Simulation summary

Formula & Space group & System & Functional & Result \\
\hline
Na$_8$InHg$_3$Pb$_4$ & P$\bar{6}$m2 & under biaxial strain of +1.5% in the (0001) plane & PBE & electronic DOS in a window of about ±0.4 eV centered on the Fermi energy 0.316 states/eV per atom; E$_{strain}$ 2.614 meV/atom; mean biaxial stress (tension positive) 0.854 GPa \\
V$_4$S$_3$Se$_3$Te$_2$ & Pm & - & LDA & electronic DOS in a window of about ±0.4 eV centered on the Fermi energy 0.673 states/eV per atom; electron spin polarization in an energy window around E$_F$ -18.95 %; largest local spin magnetic moment μ$_{spin}$ 0.774 μ_B \\
Zr$_2$CN & Fmmm & - & SCAN & electronic DOS in a window of about ±0.4 eV centered on the Fermi energy 0.219 states/eV per atom \\
Ru$_6$Rh$_7$Co & P3m1 & - & optB88-vdW & electronic DOS in a window of about ±0.4 eV centered on the Fermi energy 1.227 states/eV per atom; electron spin polarization in an energy window around E$_F$ -0.84 %; largest local spin magnetic moment μ$_{spin}$ 1.401 μ_B \\